Calculated properties

Task: estimate the AM05 result for La2Au2Zn4InGa (C222) (remark: doubtful: the cell and its end members may not have kept one structure).
Answer: energy of mixing from LaAuZn2In and LaAuZn2Ga in the I-4m2 structure 0.535 meV/atom